First-principles data

HSE06 on r2SCAN geometries gives the intrinsic Frank partial in CdTe in #216 (1/3⟨111⟩ partial dislocation, line along ⟨110⟩, fault in the (111) plane, core configuration of lowest energy found, periodic dipoles with 22 Å between cores) (remark: not checked against measurements; a split core, whose energy depends on the cell) a total energy per unit length of dislocation line, E_core + E_el + E_SF, Cd/Te core average of 0.568 eV/Å.
scalar-relativistic ωB97M-V gives an isolated pair of neutral Na and V atoms (lowest electronic state found, relative to the separate atoms) (remark: not checked against measurements) a two-body interaction energy at 1.6 Å separation of 4.602 eV, a two-body interaction energy at 1.8 Å separation of 2.206 eV, a two-body interaction energy at 2 Å separation of 0.775 eV, a two-body interaction energy at 2.2 Å separation of -0.065 eV, a two-body interaction energy at 2.4 Å separation of -0.526 eV and a two-body interaction energy at 2.6 Å separation of -0.752 eV.
transition-state theory on r2SCAN+rVV10 predicts that Hf(NO3)4 adsorbed on a full inhibitor layer of acetylacetone (enol) (bound by Hacac → C5H7O2* + ½ H2; 2.7 per nm²) on bare (110) face of tungsten (cell footprint 1.48 nm²) (remark: not checked against measurements; with estimated vibrations) has an Arrhenius activation energy E_a,des for desorption of the intact molecule, T = 250 °C of 0.71 eV, a log10 of the pre-exponential factor for molecular desorption in s⁻¹ at 250 °C of 17.7, a log10 of the first-order rate constant for molecular desorption in s⁻¹ at 150 °C of 9.1, a log10 of the first-order rate constant for molecular desorption in s⁻¹ at 250 °C of 10.8 and a log10 of the first-order rate constant for molecular desorption in s⁻¹ at 350 °C of 11.9.
r2SCAN gives a Ga atom (bonded to 4 O; 3.14 Å from the defect) at an O vacancy (charge +2; the missing O was bonded to 3 Ga; nearest metals Ga at 2.0 Å, Ga at 2.2 Å, Ga at 2.4 Å, Zn at 3.1 Å and Ga at 3.1 Å) in a-Ga-Zn-O (cation ratio Ga:Zn = 2:1) (remark: such values missed their lab check; a learned potential made the glass) a gallium-71 quadrupolar coupling C_Q of 17.3 MHz and an EFG asymmetry parameter η of 0.33.
r2SCAN on r2SCAN+rVV10 geometries gives a surface Ti atom (bonded to 8 Si, and to Cl and Ti of the adsorbate; level with the adsorbate-free surface's top heavy atom; one of 2 alike) beside reacted TiCl4 (split into Cl3Ti (on Si and Ti) and Cl (on Ti)) on pristine C54 TiSi2(001) (at a coverage of 0.64/nm²) (remark: the thin slab distorts; the surface is metastable, as it has a lower form; other products may be lower) an atoms-in-molecules (AIM) charge on Ti in the ground state of 1.32 e and a Bader charge of Ti with the core hole (hole charge included) of 0.92 e.
r2SCAN+rVV10 predicts that a rutile cell of 16 TiO2 formula units in which 1 Al and 1 Ta occupy Ti sites (lowest arrangement found, stress-free, space group Fmmm) (remark: not checked against measurements) has an ECoN(Ta) of 6, a largest deviation of Ta from its ideal lattice site of 0.00 Å, an average Al–ligand bond length of 1.911 Å, a minimum first-shell bond length R_min of Al of 1.903 Å, an ECoN(Al) of 6 and a largest deviation of Al from its ideal lattice site of 0.00 Å.
LAK predicts that RhBi2 in P-1 (r2SCAN structure, axes a < b < c) (remark: without dispersion, so weakly bound layers or chains may lie too far apart) has an average carrier speed at the Fermi level of 5.24 ×10⁵ m/s.
rev-vdW-DF2 gives the band of the symmetric Si-H stretch of SiH3 bonded to Ge (one mode per cell) at the reacting site after the step SiH4(g) → SiH3* + H* (at neighbouring atoms of two dimers in one row (bare Si and bare Ge)) on silicon (001) (clean, 2x1 reconstruction) (cell covering 2.4 square nanometres) (remark: not checked against measurements; the product may have lower forms) an infrared band strength per cell for out-of-plane polarisation of 17 km/mol.
r2SCAN gives Sn on Ti's site in alpha-Ti in P63/mmc (remark: the same calculation in PBEsol missed its lab check) a lowest eigenvalue of the elastic dipole tensor (positive for lattice expansion) of 1.6 eV, a P_2, elastic dipole tensor eigenvalue with P_1 ≤ P_2 ≤ P_3 (positive for expansion) of 1.6 eV and an elastic dipole tensor, max. principal value (> 0 for expansion) of 4.1 eV.
transition-state theory on HSE06-D3(BJ)//r2SCAN+rVV10 predicts that tricarbonyl(2,3-dimethylbutadiene)ruthenium adsorbed on amorphous Al2O3 with 7.2 OH per 100 Å² of surface (1.11 nm² slab cell, gas phase at 10 Pa) (remark: not checked against measurements; one patch of a glass that a learned potential made; the slab has a lower form) has a lg θ_eq for molecular adsorption at 250 °C, with no reactions considered of -5.1.
HSE06-D3(BJ)//r2SCAN+rVV10 with a CCSD(T) cluster correction gives the etch step (*Ge)(*GeH)(*Si)Si(OH) + HF(g) → (*Ge)(*GeH)(*Si)SiF + H2O(g) (HF replacing OH) on (100)-oriented Si0.5Ge0.5 with every surface dimer passivated as Si–OH and Ge–H, on alternate sides of the dimer row (attack on the 1.66 Å bond of Si, initial distances to O, Si, Ge and Ge of 1.66, 2.36, 2.40 and 2.47 Å respectively, 1.22 nm² slab cell) (remark: not checked against measurements; one random arrangement of the alloy) an energy of adsorption before reaction (negative = favourable) of -0.59 eV, an overall reaction energy (isolated reactants to isolated products) of -0.38 eV, an E(adsorbed products) − E(separated reactants) of -0.66 eV and an energy required to desorb the volatile reaction product of 0.28 eV.
PBEsol gives the band of the torsion of OH bonded to Si (one mode per cell) at the reacting site before the step O-HfCl3* + N2H4 → O-HfCl2(NHNH2)* + HCl (earlier: HfCl4 binds at O-H and loses Cl as HCl) on α-cristobalite SiO2(101) with 4.9 single silanols per nm² (1.6 nm² cell) (remark: such values missed their lab check in r2SCAN+rVV10) a harmonic frequency ω of 529 cm⁻¹.
ωB97M-V//ωB97X-D3(BJ) predicts that the gas-phase dissociation GeCl3(NiPr2)⁺ → GeCl3⁺ + NiPr2 (remark: not checked against measurements) has a ΔE_diss(0 K) of 3.41 eV.
LAK on r2SCAN geometries predicts that an O atom (bonded to 2 In and 1 Ga; 3.05 Å from the defect) at an O vacancy holding one H (charge +1; as H on metal; the missing O was bonded to 1 In, 1 Ga and 1 Zn; nearest metals In at 2.1 Å, Zn at 2.4 Å, Ga at 3.3 Å, In at 3.5 Å and Zn at 3.7 Å) in low-density amorphous InGaZnO4 (5.24 g/cm³) (remark: such values missed their lab check; a learned potential made the glass; includes a lasting rearrangement of the glass) has a ¹⁷O QCC (C_Q) of 4.83 MHz.
PBEsol ΔSCF on r2SCAN+rVV10 geometries gives an N atom (bonded to 2 C and Ta; one of 2 alike) of intact adsorbed Ta(NMe2)5 on bare Rh(111) (coverage 1.01 per nm²) (remark: its lab check passed, but had no case like this; at best metastable, as a reacted form is lower; the hole is probably overscreened in this small cell; a charge-transfer final state, so the main line may lie higher) a binding energy of the N 1s photoemission line (zero at the Fermi level, calibrated using one measured line) of 398.01 eV.
r2SCAN + Boltzmann transport with a constant mean free path predicts that SrAg5 in P6/mmm (r2SCAN structure) (remark: not checked against measurements) has a transverse ordinary magnetoresistance Δρ/ρ_0 (three-axis mean, B × mean free path = 100 T·nm) of 3.9 %, a transverse ordinary magnetoresistance Δρ/ρ_0 (three-axis mean, B × mean free path = 1000 T·nm) of 66 %, an orbital Δρ/ρ (B ∥ I, three-axis average, Bℓ = 100 T nm) of 2.0 % and an orbital Δρ/ρ (B ∥ I, three-axis average, Bℓ = 1000 T nm) of 27 %.
ωB97X-D3(BJ) predicts that gaseous WHCl (name: chlorohydridotungsten) has a ZPE of 0.173 eV.
ωB97M-V/C-PCM//B3LYP-D4 predicts that the aqueous cleavage of the Si-O bond of Si(OSiH3)2(OH)-OSiH3 (a cluster model of SiO2) by HF2⁻ with NH4⁺ (3 further explicit waters, etchant at 1 mol/L, its parts already together, associative path) (remark: this method missed its lab check) has a product-complex free energy at 25 °C, referenced to the free reactants of 25.0 kJ/mol.
PBE0-D3(BJ)//ωB97X-D3(BJ) gives electron-impact cracking of CH3CHF2 gas to CH3CHF⁺ + F + 2e⁻ (parent molecule: 1,1-difluoroethane) an E_th (thermochemical, 0 K) of 12.93 eV.
r2SCAN+rVV10 predicts that W_5/TiN(100) (clean surface) (adsorption only, no surface reaction) (remark: this method missed its lab check; the program warned about an electronic state) has an energy of the heaped or upright form less the flat-lying form of -0.76 eV.
PBEsol gives the polar Pca2₁ phase of ZrO2 with 12.5 cat.% Ta and N on 6.25% of anion sites (mechanically free, single SQS configuration Zr28Ta4O60N4, uniform polarization flip, spacer layers turn polar and polar layers turn into spacers) (remark: not checked against measurements) an E_reversed − E_initial (dopants fixed in place) of 35.4 meV per formula unit and a P_s along c (ΔP/2) of 56.5 μC/cm2.
rev-vdW-DF2 gives MoCl5 on Mo(110) with 10.7 preadsorbed NH per nm² (1.12 nm² of surface per periodic cell) (remark: this method missed its lab check on clean surfaces; the layer rearranges into a higher form than its reference, and a lower one may exist; an adsorbed state may be short-lived) an adsorption energy (negative values indicate binding) of -3.02 eV.
r2SCAN-D4//ωB97X-D3(BJ) gives the gas-phase DEA channel B(CF3)Cl2 + e⁻ → BCl2 + CF3⁻ (remark: not checked against measurements) an E_th (thermochemical, 0 K) of 2.42 eV.
r2SCAN+rVV10 gives the etch step *AlCl + *Cl → AlCl2(g) (the Al is an adatom, and takes Cl from the terrace) on RuAl(110) with 6.0 Cl per square nanometre adsorbed on its terrace (simulation cell with a 1.00 nm² cross-section parallel to the surface) (remark: its electronic state is in doubt; r2SCAN+rVV10's magnetism here may be an artefact) a q_Bader(Ru, reacting atom) at the TS of -1.36 e and a q_Bader(Cl, reacting atom) at the TS of -0.69 e.